compound & space group & case & theory & remark & result \\
\hline
gas-phase protolysis Rh(C2H4)2(acac) + HCl → Rh(C2H4)2Cl + Hacac & - & Hacac: acetylacetone (enol), acac: acetylacetonate & r2SCAN-D4//ωB97X-D3(BJ) & the same calculation in ωB97M-V missed its lab check on activation energies; the saddle lies below the separated products & 298 K activation enthalpy for the singlet channel measured from the separated-reactant asymptote 12.6 kJ/mol \\
amorphous indium-zinc oxide (1:3 In:Zn) & - & O atom (bonded to 1 In and 3 Zn at 1.95 to 2.15 Å), melt-quench model no. 4, without defects & r2SCAN with semicore states & such values missed their lab check; a learned potential made the glass; the sign means little, as η is near 1 & ¹⁷O quadrupole coupling constant (C_Q) 1.96 MHz \\
amorphous InGaZnO_x (In/Ga/Zn molar ratio 1/1/4) & - & O atom (bonded to 1 In, 1 Ga and 2 Zn; 3.73 Å from the defect) at an O vacancy (charge +2; the missing O was bonded to 2 In, 1 Ga and 1 Zn; nearest metals In at 1.9 Å, Zn at 2.0 Å, Ga at 2.4 Å, In at 2.6 Å and Zn at 3.2 Å) & r2SCAN & such values missed their lab check; a learned potential made the glass & ¹⁷O quadrupole coupling constant (C_Q) 2.90 MHz; EFG tensor asymmetry 0.77 \\
niobium triselenide & P2$_{1}$/m, no. 11 & at the r2SCAN equilibrium geometry, lattice constants ordered b < a < c & HSE06 + Boltzmann transport with a constant relaxation time & the same calculation in r2SCAN missed its lab check on Hall coefficients for a constant mean free path; without dispersion, so weakly bound layers or chains may lie too far apart; so anisotropic that a polycrystal's value can lie far from the mean; numerically unsure, as it hardly conducts in one direction & orientationally averaged weak-field ordinary Hall coefficient at 295 K -33.8 ×10⁻¹⁰ m³/C \\
cobalt monosilicide & P2$_{1}$3, no. 198 & Si on the Co site & r2SCAN & - & relaxation volume in a 216-site supercell 5.3 Å3; distance from the point-defect atom to the closest silicon atom 2.43 Å; Q$_{Bader}$(Si), defect atom 0.26 e \\
AlN(10-10), with one NH2 on each top Al and one H on each top N & - & band of the symmetric C-H stretch of CH3 bonded to N (5 modes per cell) at the reacting site after the step N-H* + Hf(NMe2)4 → N-Hf(NMe2)3* + HNMe2, 0.9 nm² cell & rev-vdW-DF2 & not checked against measurements; the product may have lower forms & infrared band strength per cell for out-of-plane polarisation 72 km/mol \\
single gas-phase pair of neutral P and Hg atoms & - & stationary P atom bombarded by Hg at the stated lab energy, classical treatment, repulsive wall only, lowest state found & scalar-relativistic r2SCAN & not checked against measurements & nuclear stopping cross section at 748 eV 720 eV Å²; nuclear stopping cross section at 2243 eV 1360 eV Å²; nuclear stopping cross section at 7476 eV 2420 eV Å²; nuclear stopping cross section at 22429 eV 3670 eV Å² \\
gaseous SiH(NiPr2) & - & name: (diisopropylamido)hydridosilicon & PBE0-D3(BJ)//ωB97X-D3(BJ) & not checked against measurements; more diffuse functions might bind the anion more & adiabatic electron affinity (EA_a) 0.20 eV; anion vertical detachment energy 0.24 eV \\
zinc-blende gallium(III) arsenide & F-43m, no. 216 & substitutional Mg on the Ga site, charge state -1 & PBEsol & - & diagonal element of the isotropic on-site force-constant matrix of Mg 7.2 eV/Å² \\
aqueous cleavage of the Si-O bond of SiF3-OSO2OH (a cluster model of SiO2 in sulfuric acid) by F⁻ & - & explicit solvation by 3 further H2O, 1 mol dm⁻³ etchant, by an associative mechanism & ωB97M-V/C-PCM//B3LYP-D4 & this method missed its lab check & Gibbs free energy of the reactant complex relative to the separated reactants at 25 °C -82.4 kJ/mol; Gibbs free energy difference ΔG at 25 °C of transition state 1 (Si-F formation accompanied by H transfer) with respect to the sum of the isolated reactants -73.8 kJ/mol; free-energy difference at 25 °C (first intermediate, an adduct, minus separated reactants) -112.0 kJ/mol; Gibbs free energy of TS2 (Si–O bond formation with H transfer) relative to the separated reactants at 25 °C -95.4 kJ/mol; G$_{rel}$ of intermediate 2 (adduct, 25 °C, reference: reactants at infinite separation) -118.4 kJ/mol; G(INT3, adduct) − G(separated reactants) at 25 °C -102.0 kJ/mol \\
gas-phase reaction RuCp2 + HF → RuCpF + CpH & - & - & transition-state theory on ωB97M-V//PBE0-D3(BJ) & not checked against measurements; the saddle lies below the separated products; the barrier from the reactants' complex may be much higher & lg(k′/s⁻¹) at 200 °C and 100 Pa coreactant partial pressure, pseudo-first-order -17.5; lg(k′/s⁻¹) at 300 °C and 100 Pa coreactant partial pressure, pseudo-first-order -12.8; lg(k′/s⁻¹) at 400 °C and 100 Pa coreactant partial pressure, pseudo-first-order -10.0 \\
surface-bound CCHCHCCHC on silicon-terminated C54-TiSi$_{2}$(111) & - & - & optB88-vdW//rev-vdW-DF2 & the same calculation in rev-vdW-DF2 missed its lab check; the surface itself rearranges & formation energy ΔE$_{f}$ with respect to gaseous CH$_{4}$ and H$_{2}$ 7.45 eV \\